LAK on r²SCAN geometries predicts that an H atom (neighbours Zn at 1.63 Å (which has 3 O), Zn at 1.68 Å (4 O); nearest O at 2.56 and 2.79 Å) at an O vacancy holding one H (charge 0; as H on metal; the missing O was bonded to 2 In and 2 Zn; nearest metals Zn at 1.7 Å, Zn at 1.8 Å, Ga at 2.7 Å, In at 2.7 Å and Ga at 3.3 Å) in a-InGaZnO4 (cooling rate 270 K/ps) (remark: a learned potential made the glass; it may ionize in a larger cell; this form is never the stable one in HSE06) has a s-channel spin population in the atom's projector augmented-wave sphere of 0.002 electrons.

r2SCAN meta-GGA gives the point defect Ba(Nb) in ferroelectric LiNbO3 a shortest Ba–O separation, defect charge -3 of 2.37 Å and an off-centre displacement of the Ba atom at charge -3 of 0.39 Å.

r2SCAN meta-GGA predicts that an O atom (bonded to 1 Ga and 2 Zn; to 2 Ga and 2 Zn without the defect; 3.07 Å from the defect) at interstitial H (charge +1; as a hydroxyl; nearest metals Zn at 2.4 Å, Zn at 2.5 Å, Ga at 2.6 Å, Zn at 2.7 Å and Ga at 3.0 Å) in amorphous gallium-zinc oxide (2:1 Ga:Zn) (remark: such values missed their lab check; a learned potential made the glass; includes a lasting rearrangement of the glass) has a ¹⁷O NMR quadrupolar coupling parameter C_Q of -3.57 MHz and an asymmetry parameter η of the electric field gradient tensor of 0.63.

binary-encounter-Bethe (BEB) theory on G0W0 levels//ωB97X-D3(BJ) predicts that gaseous InH2(PH3) (name: dihydrido(phosphine)indium) (remark: not checked against measurements) has a total electron impact ionisation cross-section at 50 eV of 10.8 Å², a total electron impact ionisation cross-section at 70 eV of 10.9 Å², a total electron impact ionisation cross-section at 100 eV of 10.2 Å², a total electron impact ionisation cross-section at 200 eV of 7.90 Å², a total electron impact ionisation cross-section at 500 eV of 4.63 Å² and a total electron impact ionisation cross-section at 1000 eV of 2.83 Å².

r²SCAN+rVV10 gives the reaction Fe(HCOO)2* + HCOOH(g) → Fe(HCOO)3* + H* (on O) at a top Fe atom (originally bonded to 5 O) on clean (01-12)-oriented α-Fe2O3 slab (1.35 nm² cell) (remark: not checked against measurements; a state may be metastable; the last uptake includes an O atom's return to its site) a reaction energy ΔE for taking up the ligand of -1.48 eV.

HSE06 ΔSCF on r²SCAN geometries gives an In atom (with a share of the trapped electrons; neighbours O at 2.08, 2.14, 2.19, 2.29 and 2.43 Å; nearest metal Ga at 2.85 Å; 2.31 Å from the defect) at an O vacancy (charge 0; the missing O was bonded to 3 In and 1 Ga; nearest metals In at 1.5 Å, Ga at 1.8 Å, In at 2.3 Å, In at 2.4 Å and Zn at 3.0 Å) in amorphous 3:1:2 indium-gallium-zinc oxide (remark: not checked against measurements; a learned potential made the glass; it may ionize in a larger cell) an In 3d XPS binding energy shift vs. the mean over In atoms in the defect-free film of -0.33 eV.

optB86b-vdW on r²SCAN geometries gives the point defect Nb(Ti) in TiAlN2 in I41/amd (an ordered alloy) (remark: not checked against measurements) a dissolution energy of Nb with elemental bulk Nb and Ti as reference states of 1.65 eV.

r²SCAN with semicore states gives an O atom (bonded to 4 In at 2.15 to 2.20 Å) in amorphous indium-zinc oxide (5:1 In:Zn) (defect-free, quenched sample 4) (remark: such values missed their lab check; a learned potential made the glass) a ¹⁷O NMR quadrupolar coupling parameter C_Q of 1.72 MHz.

binary-encounter-Bethe (BEB) theory on G0W0 levels//ωB97X-D3(BJ) gives gaseous In(OH)(Me-amd)2 (name: bis(N,N'-dimethylacetamidinato)(hydroxo)indium) (remark: not checked against measurements) an electron ionization (EI) cross-section peak energy of 76 eV.

r2SCAN meta-GGA gives the 12 non-hydroxyl O atoms (those within 4 Å of the defect) at interstitial H (charge -1; as a hydroxyl; nearest metals Ga at 2.3 Å, Ga at 2.6 Å, In at 2.6 Å, Ga at 2.6 Å and In at 2.7 Å) in amorphous indium-gallium oxide (1:1 In:Ga) (remark: not checked against measurements; a learned potential made the glass; metals trap two of the electrons, and in HSE06 such forms are almost never as stable as charge +1; includes a lasting rearrangement of the glass; without the cell's charged background, about 0.2 eV higher per unit of positive charge) a mean O 1s ΔBE (initial state, same atoms, defective minus defect-free) of 0.13 eV.

r²SCAN+rVV10 gives a free-standing (-111) slab of monoclinic (P21/c) Hf0.5Zr0.5O2 with 6 cation layers (Hf and Zr in alternate planes, bare, doped with 1 Y for Hf and 1 interstitial H per 44 Å² cell, dopants in the second cation layer) (remark: this method missed its lab check) a ΔE_seg of Y from the middle of the slab (favorable if < 0) of 0.011 eV per Y.

r²SCAN+rVV10//rev-vdW-DF2 predicts that atomic N on Si-terminated NbSi2(10-12) with 15.6 Si per nm² preadsorbed (1.53 nm² cell) (remark: the same calculation in rev-vdW-DF2 missed its lab check on clean surfaces; the surface itself rearranges; the layer rearranges into a lower form than its reference; the layer has a lower arrangement that the search missed; the layer is metastable) has an E_form using NH3 gas and H2 gas as references of -0.07 eV and a shift in adsorption energy vs. the clean surface (positive if weaker) of 0.20 eV.

r²SCAN+rVV10 gives the band of the C-H stretch of CH3 bonded to C (the lower in wavenumber of 2 such; one mode per cell) at the reacting site after the step AlMe2(OiPr) → AlMe(OiPr)* + Me* on Ru(0001) (clean) (1.0 nm² cell) (remark: not checked against measurements; the product may have lower forms) an absolute IR intensity A per cell (E-field perpendicular to the surface) of 22 km/mol.

r²SCAN+rVV10 gives the reaction P-O + H2S → P-SH + H-O of one molecule with one P-O bond in Si32P4O74 model of phosphosilicate glass with one phosphorus atom per eight silicon atoms (at one 1.59 Å bond picked for a low transition state and for a low product, with the attacked P bonded to 4 O, and the leaving O to 1 P and 1 Si at an angle of 136° to the bond) (remark: not checked against measurements; the glass is a bond-switching model) an E(pre-reaction complex) − E(empty glass) − E(free molecule) of -0.33 eV.

r²SCAN + one-dimensional multiphonon theory with HSE06 coupling gives the (Ge(Si)–N(i)) defect complex in Si (net spin 0 μB at charge +1 and 1 μB at charge 0) (remark: depends on where the coupling is taken; such values missed their lab check badly, and real capture can be far faster) a hole capture cross section by direct multiphonon emission at 300 K for the defect in charge state 0 of 8.5e-16 cm².

PBEsol on rescaled r²SCAN geometries predicts that an extra C atom in amorphous W64B20N16 (in one cell, at the most stable site, with nearby atoms B 1.63, W 2.22, W 2.23, W 2.28, W 2.32, W 2.33, W 2.33 Å away, without zero-point energy) (remark: not checked against measurements; a site's energy may be too low, if the glass itself settled; a most stable site has a host atom moved to another place, and a lower one may have been missed; a learned potential made the glass) has a ΔE_sol per atom at the most stable site, referenced to diamond of -0.47 eV.

r²SCAN ΔSCF on HSE06 geometries predicts that an N atom (bonded to 2 Si at 1.66 to 1.71 Å with an angle of 151°; 2.8 Å from the defect's centre; 1.4 Å into the amorphous Si3N4 from the interface at the N face (000-1) of Al0.25Ga0.75N) at an N dangling bond (backed by two Ga and one Al) (charge -1; 0.7 Å into the Al0.25Ga0.75N from the interface at the N face (000-1) of Al0.25Ga0.75N) in a stack of Si3N4 on the polar faces of Al0.25Ga0.75N (remark: atoms' shifts narrowly missed their lab check; one small model of the interface; the defect has rebonded away from its first site) has a ΔBE (N 1s, same atom, with defect minus without) of -0.71 eV.

HISS gives the AsGaIn≡As• defect near the interface of Al2O3 on As-ended In0.5Ga0.5As(001) (1.3 Å into the In0.5Ga0.5As from interface 1, the upper As-terminated (001) face of In0.5Ga0.5As against Al2O3, total charge 0, reaction: As-H → bare As + H on a nearby anion) (remark: one path at one site in one model; the products have a lower arrangement; not checked against measurements) an activation energy of the reverse reaction of 0.44 eV and a reaction energy (negative = exothermic) of 1.75 eV.

r²SCAN + T-matrix and Boltzmann transport gives the point defect S(Sb) in GaSb (charge +1, no free-carrier scattering, 1e20 defects/cm³) (remark: this method missed its lab check on dopants that give free carriers; the defect's scattering is probably a little low) an average defect scattering rate of 0.5 THz phonons from the force-constant difference alone of 0.010 ns⁻¹, an average defect scattering rate of 1 THz phonons from the force-constant difference alone of 0.25 ns⁻¹, an average defect scattering rate of 1.5 THz phonons from the force-constant difference alone of 5.4 ns⁻¹, an average defect scattering rate of 2 THz phonons from the force-constant difference alone of 29 ns⁻¹ and an average defect scattering rate of 3 THz phonons from the force-constant difference alone of 53 ns⁻¹.

r²SCAN+rVV10 predicts that the reaction N-H* + GeH4 → N-GeH3* + H2 (first ligand exchange) on (0001) face of β-Si3N4 bearing 6.0 NH2 and 6.0 NH per 100 Å² (1.50 nm² cell) (remark: not checked against measurements) has an adsorption energy E_ads of the reactant (negative = exothermic) of -0.24 eV, a ΔE from infinitely separated reactants to infinitely separated products of 0.00 eV, a ΔE (separated reactants → adsorbed products, before desorption) of -0.06 eV and a gaseous product desorption energy of 0.06 eV.

RPBE predicts that the Σ13 (431)[-111] symmetric tilt grain boundary in bcc Mo (pulled along its normal at 0 K with the lateral lattice held, 40-site bicrystal 2.7 Å across at its narrowest with boundaries 13 Å apart, 450 eV cutoff, strain counted from the clean bicrystal's length, tension positive) has a normal stress σ at a strain of 0% of -0.3 GPa, a normal stress σ at a strain of 3% of 8.6 GPa, a normal stress σ at a strain of 6% of 15.8 GPa, a normal stress σ at a strain of 9% of 21.4 GPa, a normal stress σ at a strain of 12% of 25.4 GPa and a normal stress σ at a strain of 13.5% of 26.5 GPa.

DFT (PBEsol) predicts that the band of the O-H stretch of hydrogen-bonded OH bonded to Si (the lower in wavenumber of 2 such; one mode per cell) at the reacting site before the step (O)2Hf(NEtMe)2* + H2O → (O)2Hf(NEtMe)(OH)* + HNEtMe (earlier: Hf(NEtMe)4 binds at O-H and loses NEtMe as HNEtMe, then the grafted group loses NEtMe as HNEtMe to another O-H) on amorphous SiO2 surface carrying 4.1 × 10¹⁴ OH/cm² (1.5 nm² cell) (remark: not checked against measurements; one small patch, and a learned potential made the glass; rough, from few k-points) has an absolute IR intensity A per cell (E ∥ surface, both directions summed) of 2300 km/mol.

optB88-vdW//rev-vdW-DF2 gives the WSi2(112) surface reaction SiH3Cl* → SiH2Cl* + H* (tetragonal structure, Si-terminated slab, 14.5 at./nm² of preadsorbed Si) (1.24 nm² cell) (remark: the same calculation in rev-vdW-DF2 missed its lab check on clean surfaces' barriers; the surface itself rearranges; the layer rearranges into a lower form than its reference; an adsorbed state may be short-lived; the search may have missed a lower arrangement of the layer) an Ea from the adsorbed reactant of 0.33 eV.

DD-PBE0 on HSE06 geometries gives the (Zn(Al)–H(i)) defect complex in α-Al2O3 (charge -1, spin 1/2, about C3 symmetry, nucleus: Al with 6 O at 1.86 to 1.98 Å, 2.79 Å from the atom with the most spin, mean of 6 alike) (remark: this charge is never the stable one; the isotropic part lacks core polarization) a ²⁷Al Fermi contact coupling A_iso of -3.06 MHz and a ²⁷Al anisotropic hyperfine constant b (A∥ = a + 2b) of 0.65 MHz.